Computed values

We ran ωB97M-V without VV10//ωB97X-D3(BJ) on gaseous LaCl2(NEt2) (name: dichloro(diethylamido)lanthanum) and found that its molecular dipole moment is 4.21 D. We ran LAK on r²SCAN geometries on an O atom (bonded to 2 In and 2 Zn; 3.82 Å from the defect) at interstitial H (charge -1; as a hydroxyl; nearest metals In at 2.7 Å, Zn at 2.7 Å, Ga at 2.8 Å, Zn at 2.8 Å and Zn at 3.3 Å) in amorphous mixed oxide of indium, gallium and zinc in the atomic proportions 5:1:6 (remark: such values missed their lab check; a learned potential made the glass; it may ionize in a larger cell; metals trap two of the electrons, and in HSE06 such forms are almost never as stable as charge +1) and found that its C_Q(¹⁷O) is -2.04 MHz. When a C atom (bonded to 3 H and C) of intact adsorbed acetic acid on (0001) face of hexagonal-phase La2O3 after hydroxylation, with OH at an areal density of 10.0 nm⁻² (θ = 0.83 nm⁻²) is calculated with r²SCAN ΔSCF on r²SCAN+rVV10 geometries (remark: not checked against measurements; one of several forms of this termination; the surface is metastable, as it has a lower form; at best metastable, as a reacted form is lower; a bond of the surface opens; a little less sure, as it converged slowly), the C 1s binding energy shift relative to C bonded to 3 H and C in gas-phase AcOH is -2.61 eV and the final-state contribution to the C 1s core-level shift relative to C bonded to 3 H and C in gas-phase AcOH is -1.36 eV. We ran r²SCAN+rVV10 on HfS2 (P-3m1) with Ta on 4.17% of the Hf sites (6.2×10²⁰ cm⁻³) (bulk layered crystal, periodic array of neutral dopants, at the undoped r2SCAN+rVV10 lattice, a competing form, site symmetry 2/m) (remark: not checked against measurements) and found that its energy referenced to the most stable defect geometry with local symmetry -3m is -0.01 eV, its mean bond distance between the tantalum atom and its first neighbours is 2.492 Å, its shortest nearest-neighbour bond length at the tantalum atom is 2.467 Å, its maximum Ta–ligand bond length is 2.504 Å, its displacement of the Ta atom from its ideal lattice site is 0.00 Å and its total magnetic moment per dopant is 0.99 μB. We ran LAK on r²SCAN geometries on an O atom (bonded to 2 Ga and 1 Zn; 3.54 Å from the defect) at an O vacancy holding one H (charge +1; as H on metal; the missing O was bonded to 2 In and 2 Zn; nearest metals Zn at 2.0 Å, In at 2.1 Å, In at 2.4 Å, Zn at 2.5 Å and Zn at 3.5 Å) in amorphous In-Ga-Zn oxide (In:Ga:Zn = 2:1:3) (remark: such values missed their lab check; a learned potential made the glass) and found that its C_Q(¹⁷O) is -4.04 MHz. We ran r²SCAN on a Zn atom (bonded to 4 O; 2.53 Å from the defect) at an O vacancy with one H 2.6 Å away (charge -1; as H on metal; the missing O was bonded to 1 Ga and 3 Zn; the metals nearest to the vacant site are Ga at 1.5 Å, Zn at 1.7 Å, Zn at 1.8 Å, Zn at 3.0 Å and Ga at 3.3 Å) in amorphous mixed oxide of indium, gallium and zinc in the atomic proportions 1:3:2 (remark: not checked against measurements; a learned potential made the glass; metals trap two of the electrons, and in HSE06 such forms are almost never as stable as charge +1; without the cell's charged background, about 0.2 eV higher per unit of positive charge; with the core hole its sign may differ) and found that its Zn 1s XPS binding energy shift (initial-state approximation) referenced to the mean of all Zn sites in the defect-free film is -0.15 eV and its initial-state Zn 1s core-level binding energy shift relative to the same atom in the defect-free structure is -0.07 eV. We ran r²SCAN on HSE06 geometries on B replacing Mg adjacent to Al replacing Mg (BMg–AlMg) in magnesia (charge +1, spin 1/2, about Cs symmetry, nucleus: Mg with 6 O at 2.04 to 2.12 Å and 1 B at 2.53 Å, 2.53 Å from the atom with the most spin) and found that its ²⁵Mg NQCC is -1.44 MHz and its integrated spin magnetization in the atom's Voronoi volume is 0.006 electrons. When an O atom (bonded to 3 Ga; 3.65 Å from the defect) at interstitial H (charge -1; as H on metal; nearest metals Ga at 1.5 Å, Ga at 2.7 Å, Ga at 2.9 Å, In at 3.2 Å and Ga at 3.3 Å) in amorphous indium-gallium oxide (1:5 In:Ga) is calculated with r²SCAN (remark: such values missed their lab check; a learned potential made the glass; usually not the lowest form at this charge; includes a lasting rearrangement of the glass), the C_Q(¹⁷O) is 5.71 MHz and the asymmetry parameter η of the electric field gradient tensor is 0.18. We ran LC-ωPBE-D3(BJ)/SMD//B3LYP-D4 with no outer waters on the aqueous conversion of [Cd(H3SiO4)(OH)(H2O)4] (distorted octahedral, singlet, ligand bound by 1 O, protonated at O ×3) to [Cd(H3SiO4)(OH)(H2O)3] (trigonal bipyramidal, singlet, ligand bound by 1 O, protonated at O ×3) (balanced by liquid water; ligand, in any protonation state: silicate) (remark: not checked against measurements) and found that its standard Gibbs free energy change at 25 °C is -9.7 kJ/mol. When α-Ga2O3 (R-3c) with Zr/(Zr+Ga) = 6.25% (2.6×10²¹ cm⁻³) (periodic dopants in charge state q = 0, undoped lattice parameters from r2SCAN, w/o SOC) is calculated with HSE06 on r²SCAN geometries (remark: not checked against measurements; the Fermi level is uncertain), the electron Fermi energy referenced to the conduction band edge is 1.737 eV. We ran r²SCAN on Cu on Al's site at the Sb core of the 30° Shockley partial in AlSb (F-43m) (Burgers vector 1/6⟨112⟩, line along ⟨110⟩, glide plane (111), core structure: glide set, with its core atoms paired along the line, one defect per 17.5 Å of line) (remark: not checked against measurements) and found that its charge transition level ε(+1/0) in the bulk, relative to the VBM is 0.01 eV, its charge transition level ε(0/-1) in the bulk, relative to the VBM is 0.18 eV and its charge transition level ε(-1/-2) in the bulk, relative to the VBM is 0.51 eV. When a Zn atom (bonded to 4 O; to 5 O without the defect; 3.80 Å from the defect) at an O vacancy with one H 2.6 Å away (charge -1; as H on metal; the missing O was bonded to 1 In and 2 Ga; the metals nearest to the vacant site are Ga at 1.4 Å, In at 1.9 Å, Ga at 2.1 Å, Zn at 3.1 Å and Ga at 3.4 Å) in amorphous mixed oxide of indium, gallium and zinc in the atomic proportions 1:4:1 is calculated with r²SCAN (remark: such values missed their lab check; a learned potential made the glass; metals trap two of the electrons, and in HSE06 such forms are almost never as stable as charge +1), the nuclear quadrupole coupling constant C_Q of ⁶⁷Zn is -17.7 MHz and the asymmetry parameter η of the electric field gradient tensor is 0.54.